First-principles data

Task: estimate the r2SCAN on HSE06 geometries result for a substitutional Sn impurity at the Hf site complexed with a substitutional Mg impurity at the Hf site in baddeleyite-type HfO₂ (charge -1, spin 1/2, about C1 symmetry, nucleus: O with 1 Hf at 2.17 Å, 1 Mg at 2.17 Å and 1 Sn at 2.21 Å, with the most spin) (remark: this charge is never the stable one; in a test radical the isotropic part was over 25% off the all-electron value).
Answer: isotropic ¹⁷O hyperfine coupling a -88.2 MHz and axial ¹⁷O hyperfine coupling b (A∥ = a + 2b) -115 MHz

Task: estimate the DD-PBE0 on HSE06 geometries result for a substitutional Sc impurity at the Zr site complexed with a substitutional Sc impurity at the Zr site in monoclinic ZrO₂ (No. 14) (charge -1, spin 1/2, about C1 symmetry, nucleus: O with 2 Zr at 2.04 to 2.13 Å and 1 Sc at 2.06 Å, 2.84 Å from the atom with the most spin) (remark: this charge is never the stable one).
Answer: isotropic ¹⁷O hyperfine coupling a -6.26 MHz, axial ¹⁷O hyperfine coupling b (A∥ = a + 2b) -6.39 MHz, quadrupole coupling eQVzz/h of ¹⁷O -0.93 MHz and net spin on the atom (in its Voronoi cell) 0.037 electrons

Task: estimate the HSE06 result for C on O's site next to Ge on Al's site in alpha-Al2O3 (R-3c) (charge +1, spin 1, about C1 symmetry, nucleus: O with 4 Al at 1.86 to 2.00 Å, 2.68 Å from the atom with the most spin).
Answer: isotropic ¹⁷O hyperfine coupling a -12.1 MHz, axial ¹⁷O hyperfine coupling b (A∥ = a + 2b) -3.78 MHz, quadrupole coupling eQVzz/h of ¹⁷O 2.20 MHz, field-gradient asymmetry η 0.48, net spin on the atom (in its Voronoi cell) 0.044 electrons and net s spin on the atom (in its PAW sphere) 0.003 electrons